First-principles data

Compound; Space group; System; Method; Remark; Isotropic ⁶⁹Ga hyperfine coupling a [MHz]; Axial ⁶⁹Ga hyperfine coupling b (A∥ = a + 2b) [MHz]
β-Ga2O3; C2/m; Ge on Ga's site next to Zn on Ga's site, charge +1, spin 1/2, on the Ga site with 4 O at a mean 1.84 Å and the Ga site with 4 O at a mean 1.84 Å, about C1 symmetry, nucleus: Ga with 6 O at 1.93 to 2.07 Å, 2.03 Å from the atom with the most spin; HSE06; the isotropic part lacks core polarization; -48.6; -0.15